- amorphous multicomponent oxide with In, Ga and Zn cations in a mole ratio of 2:2:1, O atom (bonded to 2 In, 1 Ga and 1 Zn; 2.81 Å from the defect) at interstitial H (charge -1; as a hydroxyl; nearest metals Zn at 2.3 Å, Zn at 2.4 Å, Ga at 2.7 Å, Zn at 2.7 Å and Ga at 2.7 Å): DFT (r2SCAN) (remark: such values missed their lab check; a learned potential made the glass; the structure isn't a minimum in HSE06; metals trap two of the electrons, and in HSE06 such forms are almost never as stable as charge +1) quadrupole coupling C_Q of ¹⁷O -1.60 MHz, field-gradient asymmetry η 0.44
- low-density amorphous InGaZnO4 (5.24 g/cm³), O atom (bonded to 1 In, 1 Ga and 2 Zn; 2.58 Å from the defect) at an O vacancy (charge +2; the missing O was bonded to 2 Ga and 1 Zn; nearest metals Zn at 1.7 Å, Ga at 2.6 Å, Ga at 2.8 Å, Ga at 3.6 Å and Ga at 3.7 Å): DFT (r2SCAN) (remark: such values missed their lab check; a learned potential made the glass; includes a lasting rearrangement of the glass) quadrupole coupling C_Q of ¹⁷O 2.70 MHz, field-gradient asymmetry η 0.62
- amorphous In-Zn oxide (In:Zn = 1:3), O atom (bonded to 1 In and 3 Zn; 2.31 Å from the defect) at interstitial H (charge +1; as a hydroxyl; nearest metals Zn at 2.4 Å, Zn at 2.4 Å, Zn at 2.5 Å, Zn at 2.9 Å and Zn at 2.9 Å): HSE06 on r²SCAN geometries (remark: such values missed their lab check; a learned potential made the glass) quadrupole coupling C_Q of ¹⁷O 2.76 MHz
- amorphous multicomponent oxide with In, Ga and Zn cations in a mole ratio of 2:1:3, O atom (bonded to 1 Ga and 3 Zn; to 1 Ga and 2 Zn without the defect; 3.55 Å from the defect) at an O vacancy (charge +2; the missing O was bonded to 1 In, 1 Ga and 2 Zn; nearest metals Zn at 1.8 Å, In at 2.1 Å, Zn at 2.5 Å, Ga at 2.7 Å and Zn at 3.1 Å): LAK on r²SCAN geometries (remark: such values missed their lab check; a learned potential made the glass; includes a lasting rearrangement of the glass) quadrupole coupling C_Q of ¹⁷O 2.39 MHz
- amorphous multicomponent oxide with In, Ga and Zn cations in a mole ratio of 4:2:3, O atom (bonded to 3 In and 1 Zn; 3.04 Å from the defect) at interstitial H (charge +1; as a hydroxyl; nearest metals Zn at 2.5 Å, In at 2.6 Å, In at 2.9 Å, In at 3.1 Å and Ga at 3.2 Å): HSE06 on r²SCAN geometries (remark: such values missed their lab check; a learned potential made the glass) quadrupole coupling C_Q of ¹⁷O 2.15 MHz
- amorphous multicomponent oxide with In, Ga and Zn cations in a mole ratio of 1:3:6, O atom (bonded to 1 In and 3 Zn; to 1 In and 2 Zn without the defect; 2.84 Å from the defect) at interstitial H (charge -1; as a hydroxyl; nearest metals Zn at 2.5 Å, Zn at 2.6 Å, In at 2.7 Å, Ga at 3.0 Å and Zn at 3.0 Å): DFT (r2SCAN) (remark: such values missed their lab check; a learned potential made the glass; it may ionize in a larger cell; metals trap two of the electrons, and in HSE06 such forms are almost never as stable as charge +1; includes a lasting rearrangement of the glass) quadrupole coupling C_Q of ¹⁷O 4.42 MHz, field-gradient asymmetry η 0.40
- amorphous multicomponent oxide with In, Ga and Zn cations in a mole ratio of 1:2:1, O atom (bonded to 1 In and 2 Ga at 1.80 to 2.16 Å), quenched sample no. 4, free of defects: DFT (r2SCAN) (remark: such values missed their lab check; a learned potential made the glass) quadrupole coupling C_Q of ¹⁷O 6.37 MHz, field-gradient asymmetry η 0.63
- amorphous In-Ga-Zn oxide (In:Ga:Zn = 2:1:1), O atom (bonded to 1 In and 2 Ga at 1.89 to 2.05 Å), defect-free, quenched sample 4: HSE06 on r²SCAN geometries (remark: such values missed their lab check; a learned potential made the glass) quadrupole coupling C_Q of ¹⁷O 4.07 MHz
- amorphous multicomponent oxide with In, Ga and Zn cations in a mole ratio of 2:1:2, O atom (bonded to 3 Zn; 3.29 Å from the defect) at an O vacancy holding two H (charge +2; as one H on metal and a hydroxyl; the missing O was bonded to 2 In and 2 Zn; nearest metals In at 2.2 Å, In at 2.6 Å, Zn at 2.7 Å, Zn at 3.0 Å and In at 3.8 Å): LAK on r²SCAN geometries (remark: such values missed their lab check; a learned potential made the glass; the structure isn't a minimum in HSE06) quadrupole coupling C_Q of ¹⁷O 4.55 MHz
- amorphous multicomponent oxide with In, Ga and Zn cations in a mole ratio of 3:1:2, O atom (bonded to 1 In and 2 Zn at 1.87 to 2.00 Å), quenched sample no. 5, free of defects: DFT (r2SCAN) (remark: such values missed their lab check; a learned potential made the glass) quadrupole coupling C_Q of ¹⁷O 3.96 MHz, field-gradient asymmetry η 0.25
- amorphous multicomponent oxide with In, Ga and Zn cations in a mole ratio of 10:1:1, O atom (bonded to 4 In; 2.97 Å from the defect) at interstitial H (charge +1; as a hydroxyl; nearest metals In at 2.7 Å, In at 2.7 Å, In at 2.8 Å, In at 2.8 Å and In at 2.9 Å): HSE06 on r²SCAN geometries (remark: such values missed their lab check; a learned potential made the glass) quadrupole coupling C_Q of ¹⁷O 1.44 MHz
- a-In-Ga-O (cation ratio In:Ga = 1:2), O atom (bonded to 3 Ga; 3.25 Å from the defect) at an O vacancy (charge 0; the missing O was bonded to 1 In and 2 Ga; nearest metals Ga at 1.6 Å, Ga at 1.7 Å, In at 2.2 Å, In at 3.3 Å and Ga at 3.5 Å): HSE06 on r²SCAN geometries (remark: such values missed their lab check; a learned potential made the glass) quadrupole coupling C_Q of ¹⁷O 6.50 MHz
- amorphous multicomponent oxide with In, Ga and Zn cations in a mole ratio of 1:3:2, O atom (bonded to 2 Ga and 1 Zn at 1.83 to 2.03 Å) (the higher in coupling of 2 such), quenched sample no. 1, free of defects: HSE06 on r²SCAN geometries (remark: such values missed their lab check; a learned potential made the glass) quadrupole coupling C_Q of ¹⁷O 5.46 MHz
- a-In-Ga-O (cation ratio In:Ga = 3:1), O atom (bonded to 3 In and 1 Ga; 2.91 Å from the defect) at an O vacancy holding two H (charge +2; as one H on metal and a hydroxyl; the missing O was bonded to 3 In; nearest metals In at 1.8 Å, In at 2.2 Å, In at 2.3 Å, In at 3.7 Å and In at 3.7 Å): HSE06 on r²SCAN geometries (remark: such values missed their lab check; a learned potential made the glass) quadrupole coupling C_Q of ¹⁷O 3.36 MHz
- non-crystalline In2O3, O atom (bonded to 3 In at 2.03 to 2.11 Å), quenched sample no. 3, free of defects: HSE06 on r²SCAN geometries (remark: such values missed their lab check; a learned potential made the glass) quadrupole coupling C_Q of ¹⁷O 5.81 MHz
- a-In-Zn-O (cation ratio In:Zn = 1:2), O atom (bonded to 1 In and 2 Zn; to 2 In and 2 Zn without the defect; 2.53 Å from the defect) at interstitial H (charge -1; as H on metal; nearest metals Zn at 1.7 Å, Zn at 1.8 Å, In at 2.1 Å, Zn at 3.1 Å and Zn at 3.7 Å): LAK on r²SCAN geometries (remark: such values missed their lab check; a learned potential made the glass; usually not the lowest form at this charge) quadrupole coupling C_Q of ¹⁷O 3.89 MHz
- a-Ga-Zn-O (cation ratio Ga:Zn = 1:2), O atom (bonded to 2 Ga and 2 Zn; 3.21 Å from the defect) at an O vacancy (charge +2; the missing O was bonded to 2 Ga and 2 Zn; nearest metals Ga at 2.1 Å, Zn at 2.4 Å, Zn at 2.8 Å, Ga at 3.0 Å and Zn at 3.4 Å): HSE06 on r²SCAN geometries (remark: such values missed their lab check; a learned potential made the glass; includes a lasting rearrangement of the glass) quadrupole coupling C_Q of ¹⁷O -4.43 MHz
- amorphous multicomponent oxide with In, Ga and Zn cations in a mole ratio of 3:1:1, O atom (bonded to 2 In, 1 Ga and 1 Zn at 1.97 to 2.15 Å), quenched sample no. 2, free of defects: LAK on r²SCAN geometries (remark: such values missed their lab check; a learned potential made the glass) quadrupole coupling C_Q of ¹⁷O 2.39 MHz
- non-crystalline Ga2O3, O atom (bonded to 3 Ga; 2.55 Å from the defect) at an O vacancy (charge +2; the missing O was bonded to 4 Ga; nearest metals Ga at 1.9 Å, Ga at 2.1 Å, Ga at 2.4 Å, Ga at 2.6 Å and Ga at 3.1 Å): DFT (r2SCAN) (remark: such values missed their lab check; a learned potential made the glass) quadrupole coupling C_Q of ¹⁷O 6.53 MHz, field-gradient asymmetry η 0.37
- a-Ga-Zn-O (cation ratio Ga:Zn = 2:1), O atom (bonded to 3 Ga; to 2 Ga and 1 Zn without the defect; 1.63 Å from the defect) at an O vacancy (charge +2; the missing O was bonded to 3 Ga; nearest metals Ga at 2.0 Å, Ga at 2.2 Å, Ga at 2.4 Å, Zn at 3.1 Å and Ga at 3.1 Å): HSE06 on r²SCAN geometries (remark: such values missed their lab check; a learned potential made the glass) quadrupole coupling C_Q of ¹⁷O 6.68 MHz
- amorphous multicomponent oxide with In, Ga and Zn cations in a mole ratio of 1:1:4, O atom (bonded to 1 Ga and 3 Zn; 2.90 Å from the defect) at an O vacancy (charge 0; the missing O was bonded to 1 In and 3 Zn; nearest metals Zn at 1.5 Å, Zn at 1.7 Å, In at 1.9 Å, Zn at 2.5 Å and Zn at 3.6 Å): HSE06 on r²SCAN geometries (remark: such values missed their lab check; a learned potential made the glass) quadrupole coupling C_Q of ¹⁷O -2.91 MHz
- a-In-Zn-O (cation ratio In:Zn = 2:1), O atom (bonded to 4 In at 2.10 to 2.27 Å), quenched sample no. 1, free of defects: LAK on r²SCAN geometries (remark: such values missed their lab check; a learned potential made the glass) quadrupole coupling C_Q of ¹⁷O -1.70 MHz
- amorphous In-Ga-Zn oxide (In:Ga:Zn = 5:1:3), O atom (bonded to 4 In; 3.60 Å from the defect) at an O vacancy (charge +2; the missing O was bonded to 3 In; nearest metals In at 2.3 Å, In at 2.6 Å, In at 2.6 Å, Zn at 2.9 Å and In at 2.9 Å): DFT (r2SCAN) (remark: such values missed their lab check; a learned potential made the glass) quadrupole coupling C_Q of ¹⁷O 3.57 MHz, field-gradient asymmetry η 0.68
- amorphous multicomponent oxide with In, Ga and Zn cations in a mole ratio of 5:1:6, O atom (bonded to 1 In and 2 Zn; 2.98 Å from the defect) at interstitial H (charge +1; as a hydroxyl; nearest metals Zn at 2.4 Å, Zn at 2.5 Å, In at 2.5 Å, Zn at 2.5 Å and Ga at 2.6 Å): DFT (r2SCAN) (remark: such values missed their lab check; a learned potential made the glass; the sign means little, as η is near 1) quadrupole coupling C_Q of ¹⁷O -2.11 MHz, field-gradient asymmetry η 1
- amorphous multicomponent oxide with In, Ga and Zn cations in a mole ratio of 4:1:1, O atom (bonded to 2 In, 1 Ga and 1 Zn; 3.30 Å from the defect) at interstitial H (charge +1; as a hydroxyl; nearest metals Ga at 2.4 Å, In at 2.6 Å, In at 2.6 Å, In at 2.9 Å and Ga at 3.2 Å): DFT (r2SCAN) (remark: such values missed their lab check; a learned potential made the glass) quadrupole coupling C_Q of ¹⁷O 1.52 MHz, field-gradient asymmetry η 0.39